amorphous InGaZnO4 of low density (5.53 g/cm³), O atom (bonded to 2 In and 1 Zn; to 3 In and 1 Zn without the defect; 3.65 Å from the defect) at interstitial H (charge +1; as a hydroxyl; nearest metals In at 2.5 Å, Zn at 2.6 Å, In at 2.6 Å, Zn at 2.7 Å and Ga at 2.9 Å) / LAK on r²SCAN geometries (remark: such values missed their lab check; a learned potential made the glass; includes a lasting rearrangement of the glass) / quadrupole coupling C_Q of ¹⁷O 5.11 MHz
amorphous oxide with a metal composition of In:Ga:Zn = 4:2:3, O atom (bonded to 1 In, 1 Ga and 2 Zn; 2.99 Å from the defect) at an O vacancy (charge +2; the missing O was bonded to 1 In, 1 Ga and 1 Zn; nearest metals Zn at 2.1 Å, Ga at 2.4 Å, In at 2.5 Å, In at 3.0 Å and Zn at 3.0 Å) / DFT-r2SCAN (remark: such values missed their lab check; a learned potential made the glass) / quadrupole coupling C_Q of ¹⁷O -2.52 MHz / field-gradient asymmetry η 0.89
amorphous In-Ga-Zn oxide (In:Ga:Zn = 2:1:3), O atom (neighbours Ga at 1.81 Å (which has 3 O), Ga at 1.88 Å (5 O), In at 2.12 Å (5 O); 2.1 Å from the defect) at an O vacancy holding one H (charge -1; as H on metal; the missing O was bonded to 1 In, 2 Ga and 1 Zn; nearest metals Ga at 1.3 Å, In at 1.7 Å, Zn at 2.7 Å, Ga at 3.1 Å and Zn at 3.3 Å) / DFT-r2SCAN (remark: such values missed their lab check; a learned potential made the glass; metals trap two of the electrons, and in HSE06 such forms are almost never as stable as charge +1) / quadrupole coupling C_Q of ¹⁷O 5.05 MHz / field-gradient asymmetry η 0.28
amorphous oxide with a metal composition of In:Ga:Zn = 1:1:4, O atom (bonded to 1 Ga and 3 Zn; 3.01 Å from the defect) at an O vacancy holding one H (charge +1; as H on metal; the missing O was bonded to 4 Zn; nearest metals Zn at 2.1 Å, Zn at 2.3 Å, Zn at 2.4 Å, Zn at 2.6 Å and Zn at 3.3 Å) / LAK on r²SCAN geometries (remark: such values missed their lab check; a learned potential made the glass; includes a lasting rearrangement of the glass) / quadrupole coupling C_Q of ¹⁷O -1.02 MHz
amorphous oxide of In and Ga in the atomic ratio 2:1, O atom (bonded to 4 In; 2.72 Å from the defect) at interstitial H (charge +1; as a hydroxyl; nearest metals In at 2.4 Å, In at 2.6 Å, In at 2.7 Å, In at 2.7 Å and Ga at 2.9 Å) / HSE06 on r²SCAN geometries (remark: such values missed their lab check; a learned potential made the glass; the sign means little, as η is near 1) / quadrupole coupling C_Q of ¹⁷O 3.59 MHz
amorphous oxide with a metal composition of In:Ga:Zn = 2:1:1, O atom (bonded to 2 In and 2 Zn; 3.83 Å from the defect) at interstitial H (charge +1; as a hydroxyl; nearest metals Zn at 2.5 Å, In at 2.5 Å, In at 2.6 Å, Ga at 2.7 Å and In at 3.1 Å) / HSE06 on r²SCAN geometries (remark: such values missed their lab check; a learned potential made the glass) / quadrupole coupling C_Q of ¹⁷O 1.93 MHz
amorphous oxide of Ga and Zn in the atomic ratio 5:1, O atom (bonded to 2 Ga and 1 Zn; 2.11 Å from the defect) at an O vacancy (charge +2; the missing O was bonded to 3 Ga and 1 Zn; nearest metals Ga at 1.9 Å, Zn at 2.4 Å, Ga at 2.4 Å, Ga at 2.5 Å and Ga at 3.2 Å) / DFT-r2SCAN (remark: such values missed their lab check; a learned potential made the glass) / quadrupole coupling C_Q of ¹⁷O 5.99 MHz / field-gradient asymmetry η 0.65
amorphous oxide with a metal composition of In:Ga:Zn = 2:1:2, O atom (bonded to 3 In and 1 Zn; 2.70 Å from the defect) at interstitial H (charge -1; as H on metal; nearest metals Zn at 1.7 Å, In at 1.8 Å, In at 2.4 Å, In at 3.1 Å and Zn at 3.6 Å) / LAK on r²SCAN geometries (remark: such values missed their lab check; a learned potential made the glass; usually not the lowest form at this charge) / quadrupole coupling C_Q of ¹⁷O -1.66 MHz
amorphous In-Ga oxide (In:Ga = 3:1), O atom (bonded to 4 In; 3.09 Å from the defect) at an O vacancy holding one H (charge +1; as H on metal; the missing O was bonded to 2 In and 2 Ga; nearest metals Ga at 2.0 Å, In at 2.1 Å, Ga at 2.3 Å, In at 2.7 Å and Ga at 3.3 Å) / HSE06 on r²SCAN geometries (remark: such values missed their lab check; a learned potential made the glass; the sign means little, as η is near 1) / quadrupole coupling C_Q of ¹⁷O -1.52 MHz
amorphous oxide with a metal composition of In:Ga:Zn = 3:1:2, O atom (bonded to 4 In at 2.12 to 2.22 Å), pristine, quenched model 7 / DFT-r2SCAN (remark: such values missed their lab check; a learned potential made the glass) / quadrupole coupling C_Q of ¹⁷O -2.00 MHz / field-gradient asymmetry η 0.72
amorphous In-Ga oxide (In:Ga = 1:1), O atom (bonded to 1 In and 2 Ga; 3.08 Å from the defect) at an O vacancy (charge 0; the missing O was bonded to 1 In and 2 Ga; nearest metals Ga at 1.5 Å, Ga at 1.6 Å, In at 2.3 Å, In at 3.5 Å and Ga at 3.6 Å) / LAK on r²SCAN geometries (remark: such values missed their lab check; a learned potential made the glass; includes a lasting rearrangement of the glass) / quadrupole coupling C_Q of ¹⁷O 4.53 MHz
amorphous oxide of In and Ga in the atomic ratio 1:2, O atom (bonded to 2 In and 2 Ga; 3.53 Å from the defect) at interstitial H (charge +1; as a hydroxyl; nearest metals Ga at 2.3 Å, In at 2.5 Å, Ga at 2.7 Å, Ga at 2.8 Å and In at 3.1 Å) / HSE06 on r²SCAN geometries (remark: such values missed their lab check; a learned potential made the glass) / quadrupole coupling C_Q of ¹⁷O -2.88 MHz
amorphous oxide with a metal composition of In:Ga:Zn = 3:1:1, O atom (bonded to 2 In, 1 Ga and 1 Zn; 3.94 Å from the defect) at an O vacancy holding one H (charge +1; as H on metal; the missing O was bonded to 3 In; nearest metals In at 2.1 Å, In at 2.1 Å, In at 2.1 Å, Ga at 3.5 Å and In at 3.8 Å) / LAK on r²SCAN geometries (remark: such values missed their lab check; a learned potential made the glass) / quadrupole coupling C_Q of ¹⁷O -2.53 MHz
amorphous oxide with a metal composition of In:Ga:Zn = 2:2:1, O atom (bonded to 1 In and 2 Ga at 1.82 to 2.05 Å), pristine, quenched model 3 / LAK on r²SCAN geometries (remark: such values missed their lab check; a learned potential made the glass) / quadrupole coupling C_Q of ¹⁷O 4.74 MHz
amorphous oxide with a metal composition of In:Ga:Zn = 1:3:6, O atom (bonded to 2 Ga and 1 Zn; 2.79 Å from the defect) at an O vacancy holding two H (charge 0; as two H on metals; the missing O was bonded to 1 Ga and 3 Zn; nearest metals Zn at 2.0 Å, Zn at 2.1 Å, Ga at 2.6 Å, Zn at 2.8 Å and Zn at 3.3 Å) / HSE06 on r²SCAN geometries (remark: such values missed their lab check; a learned potential made the glass) / quadrupole coupling C_Q of ¹⁷O 5.47 MHz
amorphous In-Ga-Zn oxide (In:Ga:Zn = 1:3:2), O atom (bonded to 2 Ga and 1 Zn; 2.84 Å from the defect) at an O vacancy holding one H (charge -1; as H on metal; the missing O was bonded to 3 Ga; nearest metals Ga at 1.4 Å, In at 2.1 Å, Zn at 2.4 Å, Ga at 3.3 Å and Ga at 3.4 Å) / HSE06 on r²SCAN geometries (remark: such values missed their lab check; a learned potential made the glass; metals trap two of the electrons, and in HSE06 such forms are almost never as stable as charge +1) / quadrupole coupling C_Q of ¹⁷O 5.50 MHz